Simulation summary

trigonal MgBe5S2Te4 (P3m1) (+1.5% uniaxial strain along [0001]) was studied in DFT (r2SCAN), where its wavenumber of the lowest-lying optical phonon at the Brillouin zone centre (negative if imaginary) equals 33.75 cm^-1.

rhombohedral Mg3Cd4S5Se2 (R3m) was studied in DFT (r2SCAN), where its wavenumber of the lowest-lying optical phonon at the Brillouin zone centre (negative if imaginary) equals 24.31 cm^-1.

SC16 gallium arsenide was studied in CHGNet 0.3.0+D3(BJ) (machine-learned potential), where its wavenumber of the lowest-lying optical phonon at the Brillouin zone centre (negative if imaginary) equals 47.63 cm^-1.

tetragonal BeCd2STe2 (I-4m2) was studied in DFT (LDA), where its wavenumber of the lowest-lying optical phonon at the Brillouin zone centre (negative if imaginary) equals 47.82 cm^-1.

cubic Lu4NO3 (Pm-3m) was studied in hybrid DFT (HSE06), where its wavenumber of the lowest-lying optical phonon at the Brillouin zone centre (negative if imaginary) equals 118.4 cm^-1.

TiPtS2Se2 (P-3m1) (at 3 GPa) was studied in GFN1-xTB (tight binding) (remark: doubtful: it relaxed to a cell whose proportions differ from the given one's by over 8%), where its wavenumber of the lowest-lying optical phonon at the Brillouin zone centre (negative if imaginary) equals 30.29 cm^-1.

orthorhombic NaCa2TaO5 (Immm) was studied in hybrid DFT (HSE06), where its wavenumber of the lowest-lying optical phonon at the Brillouin zone centre (negative if imaginary) equals -106.6 cm^-1.

Within PET-OMat-S (machine-learned potential), tetragonal BaMnGe (P4/nmm) (-3% biaxial strain in the (100) plane) is found to have a wavenumber of the lowest-lying optical phonon at the Brillouin zone centre (negative if imaginary) of 53.44 cm^-1.

Within DFT (PBEsol), cubic gallium arsenate (GaAsO4) (F-43m) is found to have a wavenumber of the lowest-lying optical phonon at the Brillouin zone centre (negative if imaginary) of -151.3 cm^-1, an average ε_∞ of 2.386, a n_∞ (orientational average) of 1.545 and a n_e − n_o of 0.000.

Within DFT (PBEsol), rhombohedral Na2MgC2O6 (R-3m) is found to have a wavenumber of the lowest-lying optical phonon at the Brillouin zone centre (negative if imaginary) of -145.5 cm^-1, an average ε_∞ of 2.496, a n_∞ (orientational average) of 1.580 and a n_e − n_o of -0.164. Experimentally, Na2MgC2O6 (eitelite, R-3) has a refractive index of 1.6052 (at 589 nm, in the basal plane).

Within DFT (LDA), tetragonal CaIn2Te4 (I4/m) is found to have a wavenumber of the lowest-lying optical phonon at the Brillouin zone centre (negative if imaginary) of -49.94 cm^-1.

Within AM05, tetragonal LuAgO (P4/nmm) is found to have a wavenumber of the lowest-lying optical phonon at the Brillouin zone centre (negative if imaginary) of 48.18 cm^-1.